Simulation summary

| Formula | Symmetry | System | Functional | Remark | Result |
|---|---|---|---|---|---|
| Al3Pt | Pnma | (010) face, 11.5 Å thick | HSE06 | - | calculated band gap 0.00 eV |
| Nb2W5 | R-3m | (0001) surface, 6.4 Å film | r²SCAN | - | density of states N(E) averaged over approximately EF ± 0.2 eV 0.988 states/eV per atom |
| Ni7As2Te | I4/mmm | (100) face, 5.7 Å thick | PET-OMat-S (machine-learned potential) | - | surface formation energy 1.06 J m-2 |
| SnTe3 | P4/nmm | (100) surface, 6.6 Å film | r2SCAN+SOC | - | density of states N(E) averaged over approximately EF ± 0.2 eV 0.335 states/eV per atom |
| HoPO4 | I4_1/amd | (110) face, 9.8 Å thick | PBEsol | - | ionization potential (IP) 6.63 eV |
| Zr5P2S4 | R-3m | - | r2SCAN+D3(BJ) | - | a-axis lattice constant 3.610 Å; c lattice constant 56.11 Å |
| Nb8B4Sn2SeS | Imm2 | - | r²SCAN | - | mixing enthalpy with respect to P-6m2 Nb4B2SnS and P-6m2 Nb4B2SnSe 3.607 meV/atom |
| CdHgZn2Te4 | Cm | (010) surface, 6.6 Å film | PBEsol+D3(BJ) | - | calculated band gap 1.91 eV |
| beta-PbO2 | P42/mnm | (110) surface, 14.1 Å film | r²SCAN | - | surface formation energy 0.81 J m-2 |
| K2HTiF7 | P2_1/m | S at the F position (SF) (site 2 of 5), 1 in every 28 substituted | LDA | - | net spin magnetic moment per cell 1 Bohr magnetons; highest spin magnetic moment among all atomic sites 0.973 Bohr magnetons |
| PdCo | - | film, in (0001) orientation,, parent-cubic {111} orientation, thickness of about 8 Å, with replacement of the outermost palladium by ruthenium | PBEsol+SOC | - | density of states N(E) averaged over approximately EF ± 0.2 eV 1.754 states/eV per atom; highest spin magnetic moment among all atomic sites 1.578 Bohr magnetons; largest single-atom μ_orb (magnitude) 0.082 Bohr magnetons |
| Zn2Pu | Fd-3m | - | HSE06 | - | calculated band gap 0.00 eV |
| Al3Cu4 | R-3 | Zn at the Cu position (ZnCu) (next to 7 Al and 7 Cu), with 6.25% zinc | r²SCAN | - | density of states N(E) averaged over approximately EF ± 0.4 eV 0.208 states/eV per atom |
| Zn9AgIr2 | P4/mmm | - | r²SCAN | - | density of states N(E) averaged over approximately EF ± 0.4 eV 0.278 states/eV per atom |
| SnZrTe4 | Cmc2_1 | - | PET-MAD-S 1.6+D3(BJ) (machine-learned potential) | - | bulk modulus B 23 GPa |
| Cu2InAlTe4 | I-4 | (100) surface, 9.1 Å film | HSE06 | - | calculated minimum direct band gap 1.769 eV |
| MnSc6As2 | - | film, in (10-10) orientation,, ~12 Å thick, indexed on the ordered crystal's axes, outermost Sc replaced by Ti | HSE06 | doubtful | electron work function 3.35 eV |
| TaCu3Zn2 | P4/mmm | neutral Ta vacancy, 24-atom cell, from the pure elements | r²SCAN | doubtful | formation energy E_f 2.53 eV |
| Sn2VMoS8 | P3m1 | Br at the S position (Br_S) (site 2 of 8), 1 in every 32 substituted | r2SCAN+D3(BJ) | - | density of states N(E) averaged over approximately EF ± 0.4 eV 0.173 states/eV per atom; net spin magnetic moment per cell 4.344 Bohr magnetons; highest spin magnetic moment among all atomic sites 1.211 Bohr magnetons |
| ZnSc2N | Cmcm | - | PBEsol | - | density of states N(E) averaged over approximately EF ± 0.4 eV 0.507 states/eV per atom |
| NiWP | P31m | As at the P position (AsP) (3-fold site), 1 in every 9 substituted | r²SCAN | - | density of states N(E) averaged over approximately EF ± 0.4 eV 0.563 states/eV per atom |
| AlCu3Ti2 | P6_3/mmc | neutral Ti vacancy defect (VTi), 36-atom simulation cell | HSE06 | - | density of states N(E) averaged over approximately EF ± 0.4 eV 0.436 states/eV per atom; spin polarisation in the vicinity of the Fermi level 2.04 %; net spin magnetic moment per cell 17.22 Bohr magnetons; highest spin magnetic moment among all atomic sites 1.320 Bohr magnetons |
| ordered ZrSe1.5Te0.5 | Cc | - | rev-vdW-DF2 | - | formation energy from the elements -1.23 eV atom⁻¹ |
| CaCoNiSi2 | I-4m2 | - | PET-OMat-S (machine-learned potential) | - | formation energy from the elements -0.62 eV atom⁻¹ |